Calculated properties

terbium yttrium nitride (Tb₅YN₄) (P3̄m1) | DFT (r2SCAN) | lowest optical phonon frequency 31 cm⁻¹ | highest Γ-point phonon frequency without LO–TO splitting 515 cm⁻¹ | frequency of Y vibrating in phase with its periodic images 47 cm⁻¹
monoclinic MnSb2S4 (C2/m) | r²SCAN+rVV10 | lowest optical phonon frequency 11 cm⁻¹
copper titanium oxide (Cu₂TiO₃) (Pmmn) | r²SCAN+U+rVV10 | lowest optical phonon frequency -59 cm⁻¹ | highest zone-centre phonon wavenumber with the longitudinal-optical (LO) correction 690 cm⁻¹
Ba2InUS6 (P21/c) | DFT (r2SCAN) | lowest optical phonon frequency 39 cm⁻¹
trirutile Cr₂MoO₆ | r²SCAN+U | lowest optical phonon frequency 105 cm⁻¹
VB₂AsO₈ (P4̄) | DFT (r2SCAN) | lowest optical phonon frequency 68 cm⁻¹ | width of the negative-permittivity region between 770 and 1250 cm⁻¹ 196 cm⁻¹
V2O5 (I4/mmm) | r²SCAN+rVV10 | lowest optical phonon frequency -535 cm⁻¹ | highest zone-centre phonon wavenumber with the longitudinal-optical (LO) correction 1042 cm⁻¹
LiGd₃W₃SiO₁₆ (P4̄) | DFT (r2SCAN) | lowest optical phonon frequency -106 cm⁻¹
Bi₂SiTe₄ (R3̄m) | r²SCAN+rVV10 | lowest optical phonon frequency 19 cm⁻¹ | highest zone-centre phonon wavenumber with the longitudinal-optical (LO) correction 231 cm⁻¹
SrAc2Si2O8 (R-3m) | r²SCAN+rVV10 | lowest optical phonon frequency 58 cm⁻¹ | highest zone-centre phonon wavenumber with the longitudinal-optical (LO) correction 1060 cm⁻¹ | total width Δω of the hyperbolic spectral ranges 277 cm⁻¹ | lowest polar transverse optical phonon frequency ω_TO 58 cm⁻¹
trirutile V₂WO₆ | r²SCAN+U | lowest optical phonon frequency 50 cm⁻¹
Be₆Si₅O₁₂ (I4̄3m) | DFT (r2SCAN) | lowest optical phonon frequency 206 cm⁻¹ | width of the negative-permittivity region between 770 and 1250 cm⁻¹ 196 cm⁻¹
copper vanadium oxide (Cu₃VO₆) (Cmc2₁) | r²SCAN+U | lowest optical phonon frequency 47 cm⁻¹
hafnium vanadium oxide (HfV₂O₇) (R3̄) | r²SCAN+U+rVV10 | lowest optical phonon frequency 29 cm⁻¹ | highest zone-centre phonon wavenumber with the longitudinal-optical (LO) correction 1063 cm⁻¹ | width of the negative-permittivity region between 770 and 1250 cm⁻¹ 189 cm⁻¹
RbSb₃Se₅ (P2₁/c) | r²SCAN+rVV10 | lowest optical phonon frequency 22 cm⁻¹ | highest zone-centre phonon wavenumber with the longitudinal-optical (LO) correction 234 cm⁻¹
Be₃Si₃O₆N₂ (R3) | DFT (r2SCAN) | lowest optical phonon frequency 175 cm⁻¹ | width of the negative-permittivity region between 770 and 1250 cm⁻¹ 153 cm⁻¹
BiIn2Te4 (I4/m) | r²SCAN+rVV10 | lowest optical phonon frequency -19 cm⁻¹
kutnahorite (CaMn(CO₃)₂) | r²SCAN+U | lowest optical phonon frequency 122 cm⁻¹
intermetallic Ba₄Cu₄Sn₁₉ (I4̄3m) | r²SCAN+rVV10 | lowest optical phonon frequency 34 cm⁻¹ | highest Γ-point phonon frequency without LO–TO splitting 211 cm⁻¹ | frequency of Ba vibrating in phase with its periodic images 56 cm⁻¹
gadolinium beryllium tungsten oxide (Gd₂Be₃W₂O₁₂) (I4₁/acd) | DFT (r2SCAN) | lowest optical phonon frequency 57 cm⁻¹
sodium bismuth sulfide (NaBi₃S₅) (C2/m) | r²SCAN+rVV10 | lowest optical phonon frequency 20 cm⁻¹ | highest zone-centre phonon wavenumber with the longitudinal-optical (LO) correction 328 cm⁻¹
strontium chromium vanadium oxide (Sr₄CrV₃O₁₂) (Cmmm) | r²SCAN+U | lowest optical phonon frequency 68 cm⁻¹
scheelite-type HfSiO4 (I41/a) | DFT (r2SCAN) | lowest optical phonon frequency 151 cm⁻¹ | width of the negative-permittivity region between 770 and 1250 cm⁻¹ 55 cm⁻¹
Sr₄CrTiV₂O₁₂ (Cmmm) | r²SCAN+U | lowest optical phonon frequency -81 cm⁻¹
intermetallic NaCd₁₁ (I4₁/amd) | DFT (r2SCAN) | lowest optical phonon frequency 19 cm⁻¹ | highest Γ-point phonon frequency without LO–TO splitting 152 cm⁻¹ | frequency of Na vibrating in phase with its periodic images 72 cm⁻¹
CsSn2I5 (C2/m) | r²SCAN+rVV10 | lowest optical phonon frequency 21 cm⁻¹ | highest zone-centre phonon wavenumber with the longitudinal-optical (LO) correction 151 cm⁻¹ | frequency of Cs vibrating in phase with its periodic images 29 cm⁻¹
CsSb₂I₇ (Fmm2) | r²SCAN+rVV10 | lowest optical phonon frequency 23 cm⁻¹ | highest zone-centre phonon wavenumber with the longitudinal-optical (LO) correction 193 cm⁻¹ | frequency of Cs vibrating in phase with its periodic images 38 cm⁻¹
barium scandium iridium oxide (Ba₃Sc₂IrO₉) (P3̄m1) | DFT (r2SCAN) | lowest optical phonon frequency 100 cm⁻¹
Bi25FeO39 (P1) | r²SCAN+U | lowest optical phonon frequency 30 cm⁻¹
Mn₂Sb₂S₅ (C2/m) | r²SCAN+rVV10 | lowest optical phonon frequency 19 cm⁻¹
titanium oxide (Ti₃O₅) (Cc) | r²SCAN+U | lowest optical phonon frequency 151 cm⁻¹
CaCu₂SnGeTe₄ (R3m) | r²SCAN+rVV10 | lowest optical phonon frequency -28 cm⁻¹ | highest zone-centre phonon wavenumber with the longitudinal-optical (LO) correction 227 cm⁻¹